r2SCAN predicts that RbY3F10 [#225] (T/K = 600) has a lattice component of thermal conductivity (κl) of 1.8 W/m-K, a lattice thermal conductivity κl in the absence of isotopic disorder of 1.8 W/m-K, a polycrystalline lattice thermal conductivity (100 nm grain size) of 1.6 W/m-K, a lattice component of thermal diffusivity of 0.62 mm²/s, a constant-volume volumetric heat capacity ρc_v of 2.87 MJ/(m³ K) and a Cv-weighted anharmonic phonon linewidth as % of frequency of 6.2.

r2SCAN gives La(CN2)F [P21/m] (at 300 K) an a-axis phonon thermal conductivity κph of 3.1 W/m-K, a phonon thermal conductivity along b of 3.4 W/m-K and a c-axis lattice thermal conductivity of 3.5 W/m-K.